According to r²SCAN, a cadmium–hydrogen defect pair (Cd_In–Hᵢ) in indium phosphide (charge 0, C3v symmetry, local vibrational mode: the 2nd highest of 3 found about its light atoms, a bend or wag of H across its bond to P, 2-fold degenerate) has a share of the mode's kinetic energy (on the defect's H) of 0.83 and a share of the mode's kinetic energy (on a P 1.41 Å from the defect's H) of 0.14.